First-principles data

Q: What does r²SCAN give for the (112) surface of TiNiSi-type TiPtGe?
A: The work function is 4.64 eV.

Task: estimate the r²SCAN+rVV10 result for the (100) surface of Ag2CdSiTe2Se2 (space group C2).
Answer: semilocal electron affinity 4.03 eV and semilocal ionisation energy 4.95 eV

Q: What does RPBE give for the (001) surface of KLaSiS4 (space group P21) (remark: relaxed again to a volume 11% larger than its try's)?
A: The adsorption energy of H by RPBE is 2.03 eV.

Q: What does r²SCAN give for a neutral tin monovacancy in Pt3Sn2 (space group Cmcm) (Sn-rich)?
A: The formation energy is 2.37 eV.

Q: What does r²SCAN give for RhZr32Te31 (space group Cm) (no spin)?
A: The density is 7.34 g/cm³, the cohesive energy is 5.01 eV/atom and the states at Fermi level is 0.343 per eV per atom.

Task: estimate the r²SCAN+rVV10 result for alpha-MoSi2.
Answer: density 6.33 g/cm³, energy above competing phases -158 meV/atom, cohesive energy 5.71 eV/atom and states at Fermi level 0.07 per eV per atom
When it is measured, the density is 6.29 g/cm³ (X-ray density).

Q: What does HSE give for Y2O3 (space group R-3)?
A: The formation energy is -3.69 eV per atom.
Measurements on Y2O3 (Ia-3) find a formation enthalpy of -1900 kJ/mol (298 K).

Q: What does r²SCAN give for Ca5Ni9P7 (space group P-6)?
A: The bulk modulus is 78 GPa.